Calculated properties

formula & space group & system & functional & remark & isotropic component of the aluminum-27 hyperfine interaction [MHz] & ²⁷Al dipolar hyperfine coupling b (A_∥ = a_iso + 2b) [MHz] \\
\hline
AlN & - & zinc replacing aluminum, charge 0, spin 1/2, about C3v symmetry, nucleus: Al with 4 N at 1.85 to 1.91 Å, 3.76 Å from the atom with the most spin, mean of 6 alike & r²SCAN on HSE06 geometries & the isotropic part lacks core polarization & -2.65 & 0.26 \\
α-Al2O3 & R-3c & C on Al's site next to Si on Al's site, charge -1, spin 1/2, about C1 symmetry, nucleus: Al with 6 O at 1.83 to 2.10 Å, 3.13 Å from the atom with the most spin & PBEsol on HSE06 geometries & the isotropic part lacks core polarization & 18.0 & 1.68 \\